{"compound": "thiophene adsorbed on β-Si3N4(0001) with 6.0 F and 6.0 NH per nm²", "system": "molecularly adsorbed at 0.67 per nm²", "method": "rev-vdW-DF2//r²SCAN+rVV10", "remark": "not checked against measurements", "E_slab+ads − E_slab − E_ads,free [eV]": -0.41}
{"compound": "bare Mo(110) surface", "system": "reaction C5H7O2* + H2 → Hacac + H* at a full inhibitor layer of acetylacetone (enol) (bound by Hacac → C5H7O2* + ½ H2; 3.3 per nm²), surface cell area 1.54 nm², p = 10 Pa", "method": "transition-state theory on optB88-vdW//r²SCAN+rVV10", "remark": "r2SCAN+rVV10 missed its lab check on layers' densities and losses", "activation energy of the reaction from the adsorbed state, from the local Arrhenius slope at 250 °C [eV]": 0.82, "lg(k/s⁻¹) for the reaction starting from the adsorbed state, 250 °C": 1.3, "log10 of the rate constant of the reverse reaction in s⁻¹ at 250 °C": 11.3, "log10 of the reaction probability at 250 °C": -10.6}
{"compound": "polar Pca2_1 Hf0.5Zr0.5O2(001) slab between the V faces of two VN(111) electrodes shorted together", "system": "8 cation planes thick, ordered alloy, rock-salt VN strained to fit the film, abrupt single-domain model, polarization counted from cubic fluorite, planes counted from the interface that the polarization points away from", "method": "r²SCAN+rVV10", "remark": "not checked against measurements", "average cation Bader charge in cation layer 7 [e]": 2.66, "average cation Bader charge in cation layer 8 [e]": 2.16}
{"compound": "bare W(110)", "system": "H2O adsorbed on a full inhibitor layer of pyridine (bound by pyridine → C5H4N* + ½ H2; 4.7 per nm²), 1.48 nm² cell", "method": "r²SCAN+rVV10", "minimum interatomic distance between O of the adsorbed molecule and W of the substrate surface [angstrom]": 2.19, "net molecular charge in the adsorbed state (Bader partitioning) [e]": -0.03}
{"compound": "a-ZrO2", "system": "reaction Zr-O + HCl → Zr-Cl + H-O of one molecule with one Zr-O bond, one 1.94 Å bond screened for low saddle-point and product energies, nearest neighbours 6 O for the attacked Zr and 2 Zr for the leaving O, whose bond angle is 150°", "method": "r²SCAN on r²SCAN+rVV10 geometries", "remark": "the same calculation in r2SCAN+rVV10 missed its lab check on reaction energies; a learned potential made the glass; other bonds change too; the search is unsure in glasses with a metal; the molecule falls apart with no barrier; includes a lasting rearrangement of the glass", "energy change on reaction, starting from the free gas and the gas-free glass (negative when favoured) [eV]": -0.30}
{"compound": "the reaction CF2* → CF* + F* on Rh(111)", "method": "optB88-vdW//rev-vdW-DF2", "remark": "the same calculation in rev-vdW-DF2 missed its lab check", "ETS − EIS, with the adsorbed reactant as initial state [eV]": 0.36}
{"compound": "elementary step SiH4* → SiH3* + H* on CoSi(100) (Co/Si termination, Cl precoverage 8.5 nm⁻²)", "system": "simulation cell of 1.17 nm² in the surface plane", "method": "harmonic transition-state theory on rev-vdW-DF2", "remark": "this method missed its lab check on clean surfaces' barriers; the surface itself rearranges", "log₁₀ of the forward rate constant kf (s⁻¹) at 200 °C": 1.8, "log₁₀ of the forward rate constant kf (s⁻¹) at 300 °C": 3.3, "log₁₀ of the forward rate constant kf (s⁻¹) at 400 °C": 4.3, "log₁₀(k_−1/s⁻¹), reverse step, per site with θ = 1 for each reacting adsorbate, T = 300 °C": 7.9, "log10 of the probability of reaction per impinging gas molecule at 300 °C, provided the layer does not block it": -8.8}
{"compound": "a free-standing (0001) film of 8 cation layers cut from α (corundum, R-3c) Al2O3", "system": "indexed on a 4.8 × 4.8 × 13.0 Å cell, at +2% biaxial strain, bare", "method": "r²SCAN+rVV10", "remark": "not checked against measurements", "effective coordination number (ECN) in cation layer 1 from the surface, top and bottom averaged": 4.3, "effective coordination number (ECN) in cation layer 2 from the surface, top and bottom averaged": 5.9, "effective coordination number (ECN) in cation layer 3 from the surface, top and bottom averaged": 5.8, "effective coordination number (ECN) in cation layer 4 from the surface, top and bottom averaged": 5.8}
{"compound": "In,Ta-codoped polar orthorhombic HfO2 (Pca2₁) with 3.12% In and 3.12% Ta on the cation sites", "system": "0 GPa, one Hf30InTaO64 quasirandom supercell, lowest of the unconstrained ferroelectric switching paths found, 32 formula units", "method": "LDA", "remark": "not checked against measurements", "ferroelectric switching barrier [meV per formula unit]": 58.2}
{"compound": "H_i defect in an MIM stack, Mo(110)/a-Al2O3/Mo(110)", "system": "at interface 1, 5.9 Å from the electrode's outer plane, in amorphous Al2O3, 8.9×10¹³ per cm²", "method": "LAK", "remark": "one site in one model; only one void was searched; not checked against measurements", "formation energy with the electron reservoir at the electrode Fermi level and H2 molecules as the atomic reservoir [eV]": 0.53}
{"compound": "reaction Al(N(CH3)2)2(EtCp)* → Al(N(CH3)2)(EtCp)* + N(CH3)2* on Al/Ni-terminated NiAl(110)", "method": "harmonic transition-state theory on r²SCAN+rVV10//rev-vdW-DF2", "remark": "the same calculation in rev-vdW-DF2 missed its lab check on barriers", "log₁₀ of the forward rate constant kf (s⁻¹) at 200 °C": 6.6, "log₁₀ of the forward rate constant kf (s⁻¹) at 300 °C": 7.8, "log₁₀ of the forward rate constant kf (s⁻¹) at 400 °C": 8.6, "log₁₀(k_−1/s⁻¹), reverse step, per site with θ = 1 for each reacting adsorbate, T = 300 °C": 7.0, "log10 of the reactive sticking coefficient at 300 °C": 0.0}
{"compound": "gaseous YBr2(NH2)⁻", "system": "doublet, anion of: amidodibromoyttrium", "method": "ωB97X-D3(BJ)", "Hirshfeld charge of the yttrium atom [e]": 0.14, "q_Hirshfeld per Br atom [e]": -0.40, "Hirshfeld group charge q(NH2) of the amido ligand [e]": -0.33, "Hirshfeld spin population on the Y atom": 0.93, "Hirshfeld atomic spin population of each Br": 0.03, "Hirshfeld spin population on the NH2 ligand": 0.02}
{"compound": "Ta3Be2", "space_group": "P4/mbm", "method": "r2SCAN", "remark": "not checked against measurements; the phonons aren't converged", "total EPC strength λ": 0.612, "a-axis transport EPC constant": 0.622, "transport EPC constant λtr (c axis)": 0.685, "logarithmic average phonon frequency ω_log [meV]": 15.7}
{"compound": "the reaction CH3C* → CH2C* + H* on Al/Ir-terminated IrAl(110)", "method": "optB88-vdW//rev-vdW-DF2", "remark": "the same calculation in rev-vdW-DF2 missed its lab check", "ETS − EIS, with the adsorbed reactant as initial state [eV]": 0.83}
{"compound": "the gas-phase dissociative electron attachment e⁻ + CHF2Cl → CHF2⁻ + Cl", "method": "PBE0-D3(BJ)//ωB97X-D3(BJ)", "remark": "not checked against measurements", "thermochemical threshold at 0 K [eV]": 3.13}
{"compound": "gas-phase dissociative ionization e⁻ + ZnH(tBu) → Zn(tBu)⁺ + H + 2 e⁻", "method": "PBE0-D3(BJ)//ωB97X-D3(BJ)", "remark": "not checked against measurements", "thermochemical threshold at 0 K [eV]": 9.58}
{"compound": "RuCp2 adsorbed on Ru(0001)", "method": "optB88-vdW//rev-vdW-DF2", "remark": "the same calculation in rev-vdW-DF2 missed its lab check", "chemisorption or physisorption energy (negative if bound) [eV]": -1.08, "formation energy relative to Ru(s), CH4(g) and H2(g) [eV]": 10.89}
{"compound": "InGaZnO4 in a low-density amorphous state at 4.75 g/cm³", "system": "In atom (neighbours O at 2.07, 2.09, 2.15, 2.16 and 2.25 Å; nearest metal Ga at 2.98 Å; 2.73 Å from the defect) at an O vacancy holding two H (charge +1; as two H on metals; the missing O was bonded to 1 In and 3 Zn; nearest metals Zn at 1.8 Å, In at 2.0 Å, Zn at 2.1 Å, Zn at 3.0 Å and Zn at 3.1 Å)", "method": "HSE06 on r²SCAN geometries", "remark": "a learned potential made the glass; the structure isn't a minimum in HSE06; this method's Ga and In couplings were 30 to 70% too small in two measured radicals; the isotropic part lacks core polarization; this form is never the stable one in HSE06", "¹¹⁵In hyperfine tensor average (Axx + Ayy + Azz)/3 [MHz]": -43.1, "¹¹⁵In hyperfine coupling tensor principal component (smallest in magnitude) [MHz]": -41.0, "intermediate-magnitude principal value of the ¹¹⁵In hyperfine tensor [MHz]": -43.7, "¹¹⁵In hyperfine interaction along the principal axis of strongest coupling [MHz]": -44.7}
{"compound": "TiO2 in the rutile structure", "system": "(110) film strained 50% of the way to the lattice of RhO2, space group Cmm2, the ideal rutile cell's axes a ≤ b, single domain at 0 K and fixed strain", "method": "PBEsol", "remark": "the same calculation in r2SCAN+rVV10 missed its lab check; functionals disagree on how polar it is; the cell is polar, so this may be a frozen ferroelectric's response; undoped rutile TiO2 comes out much too soft", "out-of-plane dielectric constant between fields of ±1 MV/cm": 331, "change in out-of-plane polarization from 0 to 1 MV/cm [μC/cm²]": 29.21, "dielectric energy storage density under a field of 1 MV/cm perpendicular to the film [J/cm³]": 13.44}
{"compound": "bixbyite In2O3", "space_group": "Ia-3", "system": "Cu on In's site, charge +1, spin 3/2, on the In site with 6 O at a mean 2.18 Å, about C1 symmetry, nucleus: Cu with 6 O at 1.99 to 2.08 Å, part of the defect and with the most spin", "method": "r²SCAN on HSE06 geometries", "remark": "not checked against measurements; the ground state is unsure", "copper-63 quadrupolar coupling constant [MHz]": 1.90}
{"compound": "amorphous oxide of In and Ga in the atomic ratio 1:1", "system": "O atom (bonded to 2 In and 2 Ga at 1.87 to 2.33 Å), pristine, quenched model 4", "method": "r²SCAN with semicore states", "remark": "such values missed their lab check; a learned potential made the glass", "¹⁷O C_Q [MHz]": -2.34}
{"compound": "polar orthorhombic (Pca2_1) HfO2, Y on 12.5% of cation sites, Ti on 6.25% of cation sites, compensating O vacancies on 3.12% of O sites", "system": "fully relaxed, single Hf26Y4Ti2O62 SQS", "method": "LDA", "remark": "not checked against measurements; the polar phase is strongly distorted", "B_VRH [GPa]": 225, "Hill average of the shear modulus, μH [GPa]": 96}
{"compound": "SiCl2I* dissociation to SiCl2* and I* on C54-phase TiSi2(131) with mixed Si/Ti termination (indexed with a < b < c)", "method": "rev-vdW-DF2", "remark": "this method missed its lab check", "ETS − EIS, with the adsorbed reactant as initial state [eV]": 0.54}
{"compound": "the reaction CHCHCHC* → CHCHC* + CH* on Si-terminated HfSi(210) (axes b < c < a)", "method": "r²SCAN+rVV10//rev-vdW-DF2", "remark": "the same calculation in rev-vdW-DF2 missed its lab check", "ETS − EIS, with the adsorbed reactant as initial state [eV]": 1.42}
{"compound": "gas-phase unimolecular decomposition of the SiH2F2 cation to SiHF2 + H⁺", "method": "ωB97M-V//ωB97X-D3(BJ)", "remark": "not checked against measurements", "ΔE_diss(0 K) [eV]": 5.50}
{"compound": "copper dialuminide", "space_group": "I4/mcm", "system": "randomly distributed Al vacancies, mean over directions with stationary atoms, defect-to-lattice-site ratio 2.9:100, or 4% of the aluminum positions", "method": "r²SCAN + Kubo-Greenwood on PBEsol geometries", "remark": "not checked against measurements", "residual resistivity ρ0 [μΩ cm]": 14.0, "concentration-normalised residual resistivity of the defects [μΩ cm per % of sites]": 4.9}
{"compound": "zinc-blende GeSi", "space_group": "F-43m", "system": "substitutional Cu impurity at the Si site (Cu_{Si})", "method": "G0W0 from r²SCAN + r²SCAN relaxation energies", "remark": "may be too deep; less sure for a partly filled d or f shell; a charge may not be stable; not converged with the cell's size; not checked against measurements", "transition level ε(-1/-2) measured from the VBM [eV]": 1.08}
{"compound": "gas-phase protolysis Pt(CH3)2(cod) + HCOOH → Pt(HCOO)(CH3)(cod) + CH4", "system": "cod: 1,5-cyclooctadiene", "method": "ωB97M-V//ωB97X-D3(BJ)", "Eckart tunnelling factor κ at 100 °C for the highest TS": 2.1, "Eckart tunnelling factor κ at 200 °C for the highest TS": 1.6, "Eckart tunnelling factor κ at 300 °C for the highest TS": 1.3, "Eckart tunnelling factor κ at 400 °C for the highest TS": 1.2}
{"compound": "gas-phase dissociative electron attachment e⁻ + Si(nBu)Cl2 → Si(nBu)Cl⁻ + Cl", "method": "PBE0-D3(BJ)//ωB97X-D3(BJ)", "remark": "not checked against measurements", "thermochemical threshold at 0 K [eV]": 2.56}
{"compound": "aqueous [VOF5]³⁻", "system": "octahedral, doublet", "method": "B3LYP-D4/C-PCM with 12 explicit outer waters", "⟨d(V–F)⟩ [angstrom]": 1.995, "mean distance from vanadium to its oxo oxygen atoms [angstrom]": 1.609, "number of H-bonds donated to outer-shell waters": 0.00, "total number of HBs accepted from the outer solvating waters": 11}
{"compound": "HZO", "space_group": "Pc", "system": "substitutional Au impurity at the Hf site (Au_{Hf}), ordered phase of the alloy, minimum-energy defect configuration at each q", "method": "r2SCAN", "remark": "the supercell may bias an open shell's anisotropy; not checked against measurements", "lowest eigenvalue of the elastic dipole tensor in charge state 0 (positive for lattice expansion) [eV]": -4.3, "intermediate eigenvalue of the elastic dipole tensor in charge state 0 (positive for lattice expansion) [eV]": 2.9, "maximum eigenvalue of the elastic dipole tensor Pij for q = 0 (positive = expansive) [eV]": 7.3}
{"compound": "NbSi2", "space_group": "P6222", "system": "Nb vacancy", "method": "r2SCAN", "point-defect relaxation volume from a 243-site supercell calculation [Å^3]": -4.7, "d_min(vacancy–Si) [angstrom]": 2.48}